{"formula": "Co4Cu3Ni3", "sg": "P3m1, no. 156", "case": "Ni-site Pt (site 1 of 3), 16.7% Pt doping", "xc": "HSEsol", "density of states within about 0.4 eV of the Fermi level [states/eV per atom]": 0.419, "spin polarisation near the Fermi level [%]": -46.54, "net spin moment of the cell [μB]": 19.95, "largest spin moment on one atom [μB]": 2.170}
{"formula": "VWSi4", "sg": "P4/mmm", "case": "Ga substituting for Si (next to 5 Si, 1 V and 4 W), 1 in 16", "xc": "r2SCAN-L", "density of states within about 0.4 eV of the Fermi level [states/eV per atom]": 0.333}
{"formula": "K2NaZnF6", "sg": "I4/m", "case": "Al substituting for Zn, 1 in 4", "xc": "DFT-HSE06", "remark": "doubtful: the cell isn't fully relaxed", "density of states within about 0.4 eV of the Fermi level [states/eV per atom]": 0.355}
{"formula": "Sb2Sr2Zn", "sg": "Ibam, no. 72", "case": "Sb-site Ge, substituted fraction x = 1/12", "xc": "DFT-PBEsol", "remark": "doubtful: it relaxed to a cell whose proportions differ from the given one's by over 8%", "density of states within about 0.4 eV of the Fermi level [states/eV per atom]": 0.251}
{"formula": "Ga3Al2P3Sb2", "sg": "R3m", "case": "Ge substituting for Al (next to 4 P), 25% Ge", "xc": "DFT-PBEsol", "density of states within about 0.4 eV of the Fermi level [states/eV per atom]": 0.109}
{"formula": "ordered PtNiGe1.25Si0.75", "sg": "Cm, no. 8", "case": "Ni-site Co (next to 3 Ge and 3 Si), substituted fraction x = 1/8", "xc": "DFT-r2SCAN", "density of states within about 0.4 eV of the Fermi level [states/eV per atom]": 0.307}
{"formula": "Ba5La3S8", "sg": "R-3m", "case": "Cs substituting for Ba (site 2 of 3), 1 in 10", "xc": "HSEsol", "density of states within about 0.4 eV of the Fermi level [states/eV per atom]": 0.259}
{"formula": "Pd13Sn2", "sg": "P-1, no. 2", "case": "neutral vacancy on the Pd sublattice (site 3 of 7), 30 atoms/cell", "xc": "r2SCAN+D3(BJ)-ATM", "density of states within about 0.4 eV of the Fermi level [states/eV per atom]": 0.911}
{"formula": "cubic BaO3Os", "case": "neutral vacancy on the Os sublattice, 35 atoms/cell", "xc": "DFT-PBEsol", "density of states within about 0.4 eV of the Fermi level [states/eV per atom]": 0.581, "net spin moment of the cell [μB]": 0.001, "largest spin moment on one atom [μB]": 0.000}
{"formula": "Sr2Pt3NiAl4", "sg": "P-4m2", "xc": "DFT (LDA)", "density of states within about 0.4 eV of the Fermi level [states/eV per atom]": 0.531}
{"formula": "LaNi2O4", "sg": "C2/c", "case": "Zr substituting for La, 1 in 4", "xc": "DFT-PBEsol", "remark": "doubtful: it relaxed to a cell whose proportions differ from the given one's by over 8%", "density of states within about 0.4 eV of the Fermi level [states/eV per atom]": 0.571, "spin polarisation near the Fermi level [%]": -37.86, "net spin moment of the cell [μB]": 2.987, "largest spin moment on one atom [μB]": 0.347}
{"formula": "AsCo2Sc5", "sg": "Fmmm, no. 69", "xc": "DFT-PBEsol", "density of states within about 0.4 eV of the Fermi level [states/eV per atom]": 1.021}
{"formula": "In6Pd4Sr", "sg": "I-42m, no. 121", "case": "Pd-site Ag, substituted fraction x = 1/12", "xc": "r2SCAN+SOC", "density of states within about 0.4 eV of the Fermi level [states/eV per atom]": 0.408}
{"formula": "La2Ir4GaSi3", "sg": "P-4m2", "case": "neutral Ir vacancy (site 2 of 3), 30-atom cell", "xc": "DFT-r2SCAN", "density of states within about 0.4 eV of the Fermi level [states/eV per atom]": 0.540}
{"formula": "A15 V3Pt", "sg": "Pm-3n", "xc": "SG4", "density of states within about 0.4 eV of the Fermi level [states/eV per atom]": 1.229}
{"formula": "As3Ga2In4N3", "sg": "P3m1, no. 156", "case": "In-site Mg (site 4 of 4), substituted fraction x = 1/16", "xc": "HISS", "density of states within about 0.4 eV of the Fermi level [states/eV per atom]": 0.085}
{"formula": "AlCoIrMn", "sg": "F-43m, no. 216", "xc": "DFT-HSE06", "density of states within about 0.4 eV of the Fermi level [states/eV per atom]": 0.435, "spin polarisation near the Fermi level [%]": -36.57, "largest spin moment on one atom [μB]": 3.763}
{"formula": "Au8CaPd4", "sg": "C2/m, no. 12", "case": "neutral vacancy on the Au sublattice (10-fold site), 26 atoms/cell", "xc": "HSEsol", "density of states within about 0.4 eV of the Fermi level [states/eV per atom]": 0.244}
{"formula": "ordered Zr0.75Ti0.25N", "sg": "I4/mmm, no. 139", "case": "N-site C (next to 1 Ti and 5 Zr), substituted fraction x = 1/16", "xc": "DFT-PBEsol", "density of states within about 0.4 eV of the Fermi level [states/eV per atom]": 0.373}
{"formula": "TaW", "sg": "P4/nmm, no. 129", "case": "Ta-site Pb, substituted fraction x = 1/16", "xc": "rev-vdW-DF2", "density of states within about 0.4 eV of the Fermi level [states/eV per atom]": 0.702}
{"formula": "A15 PdTi3", "case": "Ti-site Nb, substituted fraction x = 1/24", "xc": "DFT-HSE06", "density of states within about 0.4 eV of the Fermi level [states/eV per atom]": 0.835}
{"formula": "AlAuSr2", "sg": "R3m, no. 160", "case": "neutral vacancy on the Sr sublattice (site 2 of 2), 52 atoms/cell", "xc": "DFT-HSE06", "density of states within about 0.4 eV of the Fermi level [states/eV per atom]": 0.684}
{"formula": "AlSc2Zn3", "sg": "P63/mmc, no. 194", "case": "neutral antisite Al on the Sc sublattice, 36 atoms/cell", "xc": "DFT (LDA)", "density of states within about 0.4 eV of the Fermi level [states/eV per atom]": 0.736}
{"formula": "Rh12ScZr3", "sg": "P4/mmm, no. 123", "case": "neutral vacancy on the Rh sublattice (site 1 of 5), 32 atoms/cell", "xc": "r2SCAN+D3(BJ)", "density of states within about 0.4 eV of the Fermi level [states/eV per atom]": 0.839}